Calculated properties

Q: What does HSE06+D3(BJ) give for the point defect Ge_N in PNF2 (Cmc21) (on 1 of 8 sublattice sites)?
A: The theoretical energy gap between occupied and unoccupied states is 1.997 eV, the total magnetization of the cell is 1 μ_B and the max. atomic spin moment ms is 0.296 μ_B.

Q: What does HSE06 give for a neutral N vacancy (site 3 of 7) in InGa4Al2N7 (Cm) (42-atom cell)?
A: The theoretical energy gap between occupied and unoccupied states is 0.000 eV.